Computed values

We ran r²SCAN on the gadolinium rhodium aluminum silicide Gd2RhAl6Si4 (R-3m, rhombohedral) and found that its shear modulus μ is 51 GPa and its Young's modulus is 129 GPa. When Ga11O15N (P1) is calculated with r²SCAN, the shear modulus μ is 90 GPa and the Young's modulus is 234 GPa. We ran GGA-PBEsol on As3Mo2P (Cm, monoclinic) and found that its shear modulus μ is 104 GPa and its Young's modulus is 259 GPa. When the magnesium nickel silicide Mg3NiSi3 (C2/m, monoclinic) is calculated with r²SCAN, the shear modulus μ is 39 GPa and the Young's modulus is 101 GPa. We ran r2SCAN+U on Ba2Cu2O10PtSrY2 (C2/m, monoclinic) and found that its shear modulus μ is 54 GPa and its Young's modulus is 140 GPa. We ran r²SCAN on the Hf-Zr-Cu-Ga compound HfZrCu2Ga2 (P-6m2, hexagonal) and found that its shear modulus μ is 89 GPa and its Young's modulus is 220 GPa. We ran r²SCAN on the Co-Ga-Al compound CoGa4Al (I4/mcm, tetragonal) and found that its shear modulus μ is 42 GPa and its Young's modulus is 110 GPa. We ran r²SCAN on the Sc-Ti-Ni compound Sc3TiNi4 (P4/mmm, tetragonal) and found that its shear modulus μ is 52 GPa and its Young's modulus is 136 GPa.